* N_O with added H near the a-SiO₂/a-InGaZnO₄ interface, 6.5 Å into the amorphous InGaZnO4 from interface 1: HSE06 (remark: one site in one model; shallow levels aren't counted; the passivant doesn't stay bonded at the defect; includes a wider rearrangement of the stack; a more oxidized form may be more stable) stable charge state at the a-InGaZnO₄ VBM 6 e, stable charge q with the Fermi energy at the amorphous InGaZnO₄ conduction-band edge 0.00 e
* N_O defect near the interface between amorphous Al₂O₃ and the amorphous InGaZnO₄ beneath it, 0.6 Å into the amorphous InGaZnO4 from interface 2, at a site bonded to 1 Al + 1 Ga + 1 In: HSE06 (remark: one site in one model; shallow levels aren't counted; includes a wider rearrangement of the stack; a more oxidized form may be more stable; its depth differs with its charge) stable charge state at the a-InGaZnO₄ VBM 5 e, stable charge q with the Fermi energy at the amorphous InGaZnO₄ conduction-band edge -1 e